First-principles data

| Formula | Symmetry | Case | Functional | Remark | Result |
|---|---|---|---|---|---|
| HF-mediated Si–O bond scission in the SiO2 model cluster Si(OH)3-OSi(OH)3 in water | - | explicit solvation by 2 further H2O, 1 mol dm⁻³ etchant, by an associative mechanism | r2SCAN-D4/SMD//B3LYP-D4 | this method missed its lab check | Gibbs energy of the reactant complex relative to the separated reactants (25 °C) -0.9 kJ/mol; Gibbs energy of the first transition state relative to the separated reactants (Si-F forms and H transfer, 25 °C) 47.2 kJ/mol; Gibbs energy of the first intermediate relative to the separated reactants (adduct, 25 °C) 29.5 kJ/mol; Gibbs energy of the second intermediate relative to the separated reactants (adduct, 25 °C) 30.4 kJ/mol; Gibbs energy of the third transition state relative to the separated reactants (Si-O breaks, 25 °C) 32.7 kJ/mol; Gibbs energy of the product complex relative to the separated reactants (25 °C) 0.2 kJ/mol |
| wurtzite aluminum nitride | P63mc | N vacancy defect next to substitutional Zr on the Al site (Vac_{N}–Zr_{Al}), charge 0, spin 1, about Cs symmetry, nucleus: Al with 3 N at 1.90 to 1.92 Å, 2.93 Å from the atom with the most spin, mean of 2 alike | r2SCAN on HSE06 geometries | the isotropic part lacks core polarization | isotropic ²⁷Al hyperfine coupling a 83.1 MHz; axial ²⁷Al hyperfine coupling b (A∥ = a + 2b) 7.73 MHz |
| adsorbed Mo(acac)3 → adsorbed Mo(CH3C(O)CC(CH3)O)(acac)2 + adsorbed H on Mo(110) pre-covered by H at 9.1 nm⁻² | - | 1.75 nm² cell, acac: acetylacetonate | harmonic transition-state theory on rev-vdW-DF2 | this method missed its lab check on clean surfaces' barriers; may be too fast, as any rise to the separated fragments isn't counted | log10 of the forward rate constant in s⁻¹ (200 °C) 8.6; log10 of the forward rate constant in s⁻¹ (300 °C) 9.4; log10 of the forward rate constant in s⁻¹ (400 °C) 10.0; log10 of the reaction probability per collision from the gas (300 °C, if the layer doesn't block it) 0.0 |
| β-Si3N4(0001) bearing 6.0 OH groups and 6.0 NH groups per nm² | - | reaction O-H* + ZnEt2 → O-ZnEt* + C2H6 (first ligand exchange), surface supercell of 1.50 nm² | ωB97M-V//r2SCAN+rVV10 with a CCSD(T) cluster correction | r2SCAN+rVV10 missed its lab check on barriers | activation barrier (from the adsorbed state) 0.93 eV; transition-state energy (relative to the separated reactants) 0.25 eV; reverse barrier (from the adsorbed products) 1.91 eV; overall barrier (largest rise from any state to a later one, desorption included) 0.93 eV |
| reaction MoH2Cp2* → MoHCp2* + H* on Si-terminated tetragonal MoSi2(112) precovered with 7.3 H per nm² | - | A = 1.65 nm² | r2SCAN+rVV10//rev-vdW-DF2 | the same calculation in rev-vdW-DF2 missed its lab check on clean surfaces' barriers; the surface itself rearranges; any barrier to entering the layer is left out | energy of the transition state relative to the gas-phase reactant -0.85 eV |
| reaction Rh(C2H4)2(acac)* + O* → Rh(C2H4)2* + CH3C(O)2CHC(CH3)O* on Rh(211) precovered with 7.9 O per nm² | - | 1.78 nm² cell, acac: acetylacetonate | r2SCAN+rVV10//rev-vdW-DF2 | the same calculation in rev-vdW-DF2 missed its lab check on clean surfaces' barriers; the barrier may be too high, as the path starts above the reactants' lowest state; only an estimate, as no saddle converged; the slab's lower magnetic state isn't used; it binds differently on the clean surface; the clean surface's cell may differ in width; the clean surface's value is doubtful | energy of the transition state less that on the clean surface, both relative to the gas 4.39 eV |
| amorphous In-Ga-Zn oxide (In:Ga:Zn = 2:1:3) | - | Zn atom (with a share of the trapped electrons; neighbours O at 2.00, 2.06 and 2.16 Å; nearest metal Ga at 2.45 Å; 2.4 Å from the defect) at an O vacancy holding one H (charge -1; as H on metal; the missing O was bonded to 2 In and 2 Zn; nearest metals In at 2.2 Å, In at 2.3 Å, Zn at 2.4 Å, Ga at 2.9 Å and Zn at 3.0 Å) | r2SCAN | a learned potential made the glass; it may ionize in a larger cell; metals trap two of the electrons, and in HSE06 such forms are almost never as stable as charge +1 | gain of s electrons in the atom's sphere (relative to the same atom without the defect) 0.13 |
| pristine Al(111) | - | surface Al atom (bonded to 9 Al, and to O of the adsorbate; 0.1 Å above the adsorbate-free surface's top heavy atom; one of 3 alike) beside reacted N2O (split into N2 (with no bond to the surface) and O (on Al)), adsorbed at a surface density of 0.91 × 10¹⁴ per cm² | r2SCAN ΔSCF on r2SCAN+rVV10 geometries | its lab check passed, but had no case like this; other products may be lower | core-level Al 2p3/2 binding energy (from the Fermi level, calibrated to one measured line) 73.13 eV; core-level Al 2p3/2 binding-energy shift (relative to the substrate's own line) 0.48 eV; initial-state part of the Al 2p3/2 shift (relative to the substrate's own line) 0.39 eV; final-state (screening) part of the Al 2p3/2 shift (relative to the substrate's own line) 0.09 eV |
| non-polar orthorhombic (Pbcn) HfO2 with Si on 3.12% of the cation sites and Ce on 3.12% of the cation sites | - | stress-free, one quasi-random Hf30SiCeO64 cell | r2SCAN+rVV10 | not checked against measurements | energy relative to the polar Pca21 phase 47.2 meV per formula unit |
| the fourth transition state in the aqueous cleavage of the Zr-O bond of Zr(OH)3-OZr(OH)3 (a cluster model of ZrO2) by HF | - | 4 further explicit waters, etchant at 1 mol/L, a path on which the metal first binds the new group; at this point: Zr-O breaks | B3LYP-D4/C-PCM | - | Zr-O distance (bond to the leaving group) 2.695 Å; magnitude of the imaginary frequency 84 cm-1 |
| HZO (HfZrO4) | Pc | substitutional C on the O site next to substitutional Al on the Hf site (C_{O}–Al_{Hf}), polar orthorhombic phase, Hf and Zr in alternate (001) planes, charge 0, spin 1/2, on the O site with 2 Hf and 1 Zr at a mean 2.11 Å, about C1 symmetry, nucleus: Zr with 7 O at 2.03 to 2.78 Å and 1 C at 2.31 Å, 2.31 Å from the atom with the most spin | r2SCAN on HSE06 geometries | the isotropic part lacks core polarization; in a test radical the isotropic part was over 25% off the all-electron value | axial ⁹¹Zr hyperfine coupling b (A∥ = a + 2b) -0.66 MHz |
| hydroxylated wurtzite ZnO(0001) with a bridging OH density of 5.6 × 10¹⁴ cm⁻² | - | surface Zn atom (bonded to 3 O, and to Cl of the adsorbate; 1.4 Å below the adsorbate-free surface's top heavy atom) beside reacted Cl2 (split into Cl (on Zn) and Cl (on O and Zn)), adsorbed at a surface density of 0.92 × 10¹⁴ per cm² | r2SCAN ΔSCF on r2SCAN+rVV10 geometries | its lab check passed, but had no case like this; the slab has an unscreened polarization field; other products may be lower | final-state (screening) part of the Zn 2p3/2 shift (relative to the substrate's own line) 0.07 eV |
| c-boron nitride | - | substitutional Co on the B site (Co_{B}), charge -1, spin 3/2, about Td symmetry, nucleus: B with 4 N at 1.56 to 1.57 Å, 3.61 Å from the atom with the most spin, mean of 6 alike | PBEsol on HSE06 geometries | - | isotropic ¹¹B hyperfine coupling a -0.11 MHz; axial ¹¹B hyperfine coupling b (A∥ = a + 2b) 0.49 MHz; quadrupole coupling eQVzz/h of ¹¹B -0.17 MHz; net spin on the atom (in its Voronoi cell) 0.001 electrons |
| substitutional S at the Si site 1.6 Å below the Ni/Si-terminated NiSi(010) surface | - | crystal axes b, a, c in order of increasing length | rev-vdW-DF2 | this method missed its lab check on pure metals; metastable, as the impurity lies lower away from the site | substitution energy (S taken from gaseous H2S minus H2, Si returned to solid Si) 0.63 eV; segregation energy (from the like site 5.0 Å deep, negative if this site is favored) -0.18 eV |
| hexagonal gallium nitride | - | substitutional Zn on the Ga site next to substitutional Mn on the Ga site (Zn_{Ga}–Mn_{Ga}), charge-state-specific ground-state geometry | HSE06 | not checked against measurements | transition level above the valence band top at a hydrostatic volume change of -1.5% (+1/0) 0.919 eV; transition level above the valence band top at a hydrostatic volume change of +1.5% (+1/0) 0.886 eV; transition level above the valence band top at -2% biaxial strain in the (001) plane (+1/0) 0.948 eV; transition level above the valence band top at +2% biaxial strain in the (001) plane (+1/0) 0.725 eV; transition level above the valence band top at -1% strain under uniaxial stress along [100] in the most favourable orientation (+1/0) 0.843 eV; transition level above the valence band top at +1% strain under uniaxial stress along [100] in the most favourable orientation (+1/0) 0.823 eV |
| hydroxylated β-Ga2O3(010), with 5.8 terminal OH and 5.8 bridging OH per nm² | - | surface O atom (bonded to 2 Ga, and to Zn of the adsorbate; 2.0 Å below the adsorbate-free surface's top heavy atom) beside the adsorbed product of the step O-ZnEt* + H2O → O-Zn(OH)* + C2H6 (earlier: ZnEt2 binds at O-H and loses Et as C2H6), coverage 0.73 per nm² | HSE06 ΔSCF on r2SCAN+rVV10 geometries | its lab check passed, but had no case like this; the product may have lower forms | core-level O 1s binding energy (from the vacuum level of the adsorbate-free surface, calibrated to one measured line) 535.25 eV; core-level O 1s binding-energy shift (relative to the substrate's own line) -0.50 eV |
| amorphous InGaZnO4 (cooled at 270 K/ps) | - | In atom (neighbours O at 2.12, 2.17, 2.38, 2.42 and 2.47 Å; nearest metal Ga at 3.01 Å; 2.26 Å from the defect) with the most spin in its sphere at an O vacancy holding one H (charge 0; as H on metal; the missing O was bonded to 2 In, 1 Ga and 1 Zn; nearest metals In at 2.1 Å, Zn at 2.2 Å, In at 2.3 Å, Ga at 3.2 Å and Ga at 3.4 Å) | r2SCAN | a learned potential made the glass; it may ionize in a larger cell; this form is never the stable one in HSE06 | net s spin on the atom (in its PAW sphere) 0.210 electrons; net p spin on the atom (in its PAW sphere) 0.064 electrons; net d spin on the atom (in its PAW sphere) 0.002 electrons |
| elementary step MoBr4(ads) + Si(ads) → MoBr3(ads) + SiBr(ads) on Si-terminated Mo3Si(110) at a precoverage of 17.7 Si nm⁻² | - | A = 1.35 nm² | rev-vdW-DF2 | the barrier may be too high, as the path starts above the reactants' lowest state; the search may have missed a lower arrangement of the layer; a lower path, on which other bonds change too, may exist; the barrier may be too low, as DFT didn't follow the whole path; DFT didn't follow the whole path | Mo-Br distance in the transition state (breaking bond) 2.61 Å; Br-Si distance in the transition state (forming bond) 3.08 Å; magnitude of the transition state's imaginary frequency (rigid slab) 99 cm-1; net Bader charge on the adsorbate in the transition state -0.79 e; zero-point correction to the forward barrier -0.01 eV |
| TS1, in water, for the HF2⁻ anion, accompanied by NH4⁺, cleaving the Si-Ge bond of Si(OH)3-GeH3 (SiGe cluster model) | - | 3 further explicit waters, etchant at 1 mol/L, its parts already together, associative path; at this point: Si-F forms | B3LYP-D4/C-PCM | - | Si-Ge distance (bond to the leaving group) 2.379 Å; magnitude of the imaginary frequency 117 cm-1; Si-F distance (forming bond) 2.269 Å; angle between the forming bond and the bond to the leaving group 80 degrees |
| single interstitial Ir atom in a-SrTiO3 | - | charge state -1, ground-state site in each structural model, averaged over models | r2SCAN | this method missed its lab check; a learned potential made the glass | distance from Ir to its nearest atom 1.96 Å |
| hydroxylated (-111) surface of monoclinic HfO2 with 2.3 terminal OH/nm² and 2.3 bridging OH/nm² | - | loss peak (mostly the O-H stretch of OH bonded to Hf) in the infrared difference spectrum (after less before, reacting groups only, field normal to the surface, 20 cm-1 line width) of the step O-H* + RuCp2 → O-Ru(C5H5)* + CpH, simulation cell of 1.3 nm² | r2SCAN+rVV10 | such values missed their lab check in r2SCAN+rVV10; the product may have lower forms | harmonic wavenumber 3813 cm-1 |
| uncoated RuO2(110) substrate | - | ordered monolayer of the sulfonic acid C8H18O3S (R-SO3H → RSO3* + H*, R = octyl, H* on a surface anion), coverage 5.1 molecules nm⁻², 2 per surface cell | rev-vdW-DF2 | not checked against measurements; r2SCAN+rVV10's magnetism here may be an artefact | work function of the uncoated surface 5.70 eV |
| silicon carbide (SiC) | F-43m | substitutional Si on the C site at the C core of a Lomer dislocation, Burgers vector 1/2⟨110⟩, line along ⟨110⟩, glide plane (001), core structure: 5/7 ring, one defect per 12.3 Å of line | dielectric-dependent r2SCAN hybrid on r2SCAN geometries | the same calculation in r2SCAN missed its lab check in Si; the crystal between the cell's cores is strongly sheared | binding energy to the dislocation (positive if they attract, charge 0) 2.23 eV |
| polar orthorhombic (Pca21) Hf0.5Zr0.5O2 with Ti on 12.5% of the cation sites | - | (111) film, +2% epitaxial strain, one Hf14Zr14Ti4O64 SQS supercell | r2SCAN | not checked against measurements | mean static permittivity (at fixed strain) 35.2; static permittivity normal to the film (at fixed strain) 38.0; mean optical permittivity 5.01; static permittivity along the long axis a (at fixed strain) 22.9; static permittivity along b (at fixed strain) 37.9; static permittivity along the polar axis c (at fixed strain) 44.8 |